Computed values

Calculations on the (211) face of bcc molybdenum carrying 8.2 C atoms/nm² annealed from a random as-deposited configuration (average of 2 samples, 146 Å² surface supercell) with r²SCAN yield a mean Mo-C nearest-neighbour distance for bonds between added atoms and the substrate of 2.17 Å. Calculations on bcc Mo(100) under a graphene monolayer (surface unit cell of area 159 Å²) with r2SCAN+rVV10 (remark: the bare face reconstructs in this cell) yield a mean Mo-C nearest-neighbour distance for bonds between added atoms and the substrate of 2.44 Å.